r²SCAN+U gives CrLi<sub>2</sub>NaO<sub>4</sub> (I-42m) a bulk modulus of 58 GPa.
DFT-r2SCAN gives Sr8Pa3IrF44 (P1) a bulk modulus of 28 GPa.
DFT-r2SCAN predicts that Hg<sub>2</sub>SiO<sub>4</sub> (Pnma) has a bulk modulus of 70 GPa.
DFT-r2SCAN predicts that D019 YAl3 (P63/mmc) has a bulk modulus of 74 GPa.